Calculations on the reaction O-H* + HfCl4 → O-HfCl3* + HCl at a full inhibitor layer of FC6H4NH2 (bound by FC6H4NH2 + OH* → C6H5NF* + H2O; 3.3 per nm²), less one molecule per cell, on amorphous HfO2 with 6.7 OH/nm² (1.19 nm² periodic slab model) with r²SCAN+rVV10 (remark: one patch of a glass that a learned potential made) yield a TS bond length of the reacting H–Cl pair of 1.30 Å, a TS bond length of the reacting Hf–O pair of 2.00 Å, a rTS(O–H), shortest of 3 reacting contacts of 0.97 Å, a reacting O-H distance at the transition state, longest of 3 of 2.68 Å and a TS bond length of the reacting Hf–Cl pair of 2.84 Å.